Simulation summary

MgH2Te2 (#164) by HSE06 → calculated least direct gap 2.99 eV, calculated band gap with spin-orbit coupling 2.79 eV